Simulation summary

With r2SCAN on HSE06 geometries, we obtain for the carbon-scandium pair (C_O–Sc_Hf) in o-hafnium dioxide in Pca21, No. 29 (charge 0, spin 1/2, on the O site with 3 Hf at a mean 2.10 Å, about C1 symmetry, nucleus: O with 2 Hf at 2.00 to 2.05 Å and 1 Sc at 2.31 Å, 2.86 Å from the atom with the most spin) (remark: this charge is never the stable one; the electron may be partly the host's own; in a test radical the isotropic part was over 25% off the all-electron value) an isotropic ¹⁷O HFCC of -10.1 MHz and a ¹⁷O anisotropic hfi parameter (A∥ − a)/2 of -4.14 MHz.